{"formula": "LiAg", "sg": "P3m1", "xc": "BLYP", "near-Fermi-level density of states (DOS, window half-width ≈ 0.4 eV) [states/eV per atom]": 0.325}
{"formula": "GaAl2As3", "sg": "P3m1", "xc": "PBEsol", "cell volume per atom [Å^3/atom]": 23}
{"formula": "ScNbC₂", "sg": "R3̄m", "case": "neutral O interstitial (Oᵢ), 28-atom cell, μ_i = μ_i(pure element)", "xc": "WC", "remark": "doubtful: it includes the strain energy of another functional's geometry", "formation enthalpy [eV]": 0.3}
{"formula": "HfGe₂", "case": "(001) slab, ≈9 Å thick, Hf → Nb substitution at the outermost Hf sites", "xc": "LDA", "near-Fermi-level density of states (DOS, window half-width ≈ 0.2 eV) [states/eV per atom]": 0.358}
{"formula": "SnGeSb2Te5", "sg": "Cm", "case": "Br substituting for Te (site 2 of 5), 1 in 20", "xc": "r²SCAN+rVV10", "remark": "doubtful: it includes the strain energy of another functional's geometry", "substitution energy E_sub [eV]": -0.9}
{"formula": "NbW₂Mo₃(010)", "sg": "Cmm2", "case": "t_film = 9.0 Å", "xc": "PBE", "nearest-neighbor distance averaged over all atoms [Å]": 2.697, "film thickness (nucleus to nucleus) [Å]": 6.894, "smallest interatomic separation [Å]": 2.659}
{"formula": "Au₃CuIn₂", "case": "(110) slab, ≈8 Å thick, In → Sn substitution at the outermost In sites", "xc": "LDA", "near-Fermi-level density of states (DOS, window half-width ≈ 0.2 eV) [states/eV per atom]": 0.421}
{"formula": "HfZrO₄(110)", "sg": "I4₁/a", "case": "t_film = 5.4 Å", "xc": "WC", "remark": "doubtful: it includes the strain energy of another functional's geometry", "E_surf [J m-2]": 1.9}
{"formula": "LiOH", "sg": "P4/nmm", "case": "isolated sheet, 5 monolayers", "xc": "HSE06@PBE", "CBM depth below vacuum [eV]": 0.8}
{"formula": "Mo", "sg": "Im-3m", "case": "(110) surface, 17.9 Å film", "lab value": "Mo (Im-3m): mean surface energy 1.96 J/m² (solid-vapor, at the melting point)", "xc": "spline MEAM (force field)", "E_surf [J m-2]": 2.6}
{"formula": "IrO₂(001)", "sg": "P4₂/mnm", "case": "t_film = 7.9 Å", "xc": "LDA", "E_surf [J m-2]": 3.3}
{"formula": "PtNi₂", "sg": "Immm", "case": "neutral Pt vacancy (VPt), 27 atoms/cell", "xc": "r²SCAN+rVV10", "near-Fermi-level density of states (DOS, window half-width ≈ 0.4 eV) [states/eV per atom]": 0.959, "spin polarisation in the vicinity of the Fermi level [%]": -67.30, "total spin moment m_s of the cell [μB]": 17.55, "maximum spin magnetic moment on a single atom [μB]": 0.942}
{"formula": "Na₄LiF₅", "sg": "R3̄m", "case": "neutral F vacancy (VF) (site 2 of 3), 30 atoms/cell", "xc": "PBEsol", "remark": "doubtful", "total spin moment m_s of the cell [μB]": 0.125, "maximum spin magnetic moment on a single atom [μB]": 0.003}
{"formula": "Ga2Al3As5", "sg": "Imm2", "case": "(100) surface, 8.1 Å film", "xc": "PBE", "E_surf [J m-2]": 0.7}
{"formula": "ZnCdTi₂O₆", "sg": "R3", "xc": "PBEsol", "cell volume per atom [Å^3/atom]": 11}
{"formula": "GeTiO₃", "sg": "R3̄", "case": "isolated sheet, 2 monolayers", "xc": "HSE06", "remark": "doubtful: the cells may differ in a second way, such as a distortion that only some of them made, so their differences needn't come from the stated change", "theoretical direct band gap [eV]": 2.494}
{"formula": "TiCrP", "sg": "P6̄2m", "case": "Cu atom occupying a Cr lattice site (CuCr), 1 out of 9", "xc": "r²SCAN", "substitution energy E_sub [eV]": 0.6}
{"formula": "NiSi₂", "sg": "Fm3̄m", "case": "Ge atom occupying a Si lattice site (GeSi), 1 out of 16", "xc": "LDA", "near-Fermi-level density of states (DOS, window half-width ≈ 0.4 eV) [states/eV per atom]": 0.287}
{"formula": "InGaAl2N4", "sg": "P1", "xc": "WC", "remark": "doubtful: it includes the strain energy of another functional's geometry", "energy of mixing ΔE_mix (reference states: GaAlN₂ and InAlN₂, both in space group Cm) [meV/atom]": 11.01}
{"formula": "ε-AuSn₂", "lab value": "formation enthalpy -10.14 kcal/mol (298.15 K)", "xc": "r²SCAN", "remark": "doubtful: it includes the strain energy of another functional's geometry", "formation energy from the elements [eV per atom]": -0.1}
{"formula": "RbBr", "case": "(001) slab, film thickness ~10 Å", "xc": "PBEsol", "CBM depth below vacuum [eV]": 1.6}
{"formula": "Mo₃WS₈", "case": "isolated sheet", "xc": "PBEsol", "ionization energy [eV]": 5.9}
{"formula": "NbSnS₂Se₂", "sg": "Pm", "xc": "MACE-MPA-0 (machine-learned potential)", "remark": "doubtful: it includes the strain energy of another functional's geometry", "formation energy from the elements [eV per atom]": -0.6}
{"formula": "InTe", "case": "Cd atom occupying an In lattice site (CdIn) in a sheet, 1 out of 18", "xc": "PET-OMat-S (machine-learned potential)", "substitution energy E_sub [eV]": 0.3}